Computed values

| Compound | Space group | Method | Result |
|---|---|---|---|
| NaAgZrCl₆ | P3̄1c | r2SCAN+rVV10 | Vzz(Na) 0.041 ×10²¹ V/m²; (Vxx − Vyy)/Vzz at the Na site 0.00; Na quadrupolar coupling constant CQ (absolute value) 0.103 MHz; highest Na NQR frequency 0.052 MHz; Vzz(Ag) 1.80 ×10²¹ V/m²; (Vxx − Vyy)/Vzz at the Ag site 0.00 |
| La2Cu3Ga4Ge | P-4m2 | r2SCAN | Vzz(La) -6.53 ×10²¹ V/m²; (Vxx − Vyy)/Vzz at the La site 0.86; La quadrupolar coupling constant CQ (absolute value) 32.5 MHz; highest La NQR frequency 6.41 MHz; Vzz(Ge) -8.03 ×10²¹ V/m²; (Vxx − Vyy)/Vzz at the Ge site 0.00 |
| Ca₃Rh₂P₃ | Cmcm | r2SCAN | Vzz(Rh) 8.28 ×10²¹ V/m²; (Vxx − Vyy)/Vzz at the Rh site 0.06 |
| Mo7Cr | R-3m | r2SCAN | Vzz(Cr) 0.36 ×10²¹ V/m²; (Vxx − Vyy)/Vzz at the Cr site 0.00; Cr quadrupolar coupling constant CQ (absolute value) 1.30 MHz; highest Cr NQR frequency 0.648 MHz |
| C₆H₄Cl₂N₂NiS | Pmma | r2SCAN+rVV10 | Vzz(Cl) -9.39 ×10²¹ V/m²; (Vxx − Vyy)/Vzz at the Cl site 0.48; Cl quadrupolar coupling constant CQ (absolute value) 18.5 MHz; highest Cl NQR frequency 9.63 MHz |
| ZrFeB4 | Pbam | r2SCAN | Vzz(Zr) -2.19 ×10²¹ V/m²; (Vxx − Vyy)/Vzz at the Zr site 0.08; Zr quadrupolar coupling constant CQ (absolute value) 9.33 MHz; highest Zr NQR frequency 2.80 MHz; Vzz(Fe) 0.57 ×10²¹ V/m²; (Vxx − Vyy)/Vzz at the Fe site 0.42 |
| Ba₈Bi₅Br | I4̄ | r2SCAN+rVV10 | Vzz(Br) 0.63 ×10²¹ V/m²; (Vxx − Vyy)/Vzz at the Br site 0.00; Br quadrupolar coupling constant CQ (absolute value) 4.69 MHz; highest Br NQR frequency 2.34 MHz |
| blödite-type Na₂Co(SO₄)₂·4H₂O | - | r2SCAN+U | Vzz(Na) -0.68 ×10²¹ V/m²; (Vxx − Vyy)/Vzz at the Na site 0.35; Na quadrupolar coupling constant CQ (absolute value) 1.71 MHz; highest Na NQR frequency 0.871 MHz; Vzz(Co) 10.2 ×10²¹ V/m²; (Vxx − Vyy)/Vzz at the Co site 0.87 |
| Ti3Nb2In3 | Immm | r2SCAN | Vzz(Nb) 3.50 ×10²¹ V/m²; (Vxx − Vyy)/Vzz at the Nb site 0.16; Nb quadrupolar coupling constant CQ (absolute value) 27.1 MHz; highest Nb NQR frequency 4.50 MHz |
| TlNdAg₂S₃ | Pnma | r2SCAN | Vzz(Tl) -4.04 ×10²¹ V/m²; (Vxx − Vyy)/Vzz at the Tl site 0.27 |
| Ca₂TiPt₄Ge₃ | P4̄m2 | r2SCAN | Vzz(Ca) -0.87 ×10²¹ V/m²; (Vxx − Vyy)/Vzz at the Ca site 0.70; Ca quadrupolar coupling constant CQ (absolute value) 0.856 MHz; highest Ca NQR frequency 0.174 MHz; Vzz(Ti) 0.79 ×10²¹ V/m²; (Vxx − Vyy)/Vzz at the Ti site 0.00 |
| CsPu(PO₄)₂ | P3̄ | r2SCAN+U | Vzz(Cs) 8.45 ×10²¹ V/m²; (Vxx − Vyy)/Vzz at the Cs site 0.00; Cs quadrupolar coupling constant CQ (absolute value) 0.701 MHz; highest Cs NQR frequency 0.150 MHz; Vzz(P) -4.87 ×10²¹ V/m²; (Vxx − Vyy)/Vzz at the P site 0.00 |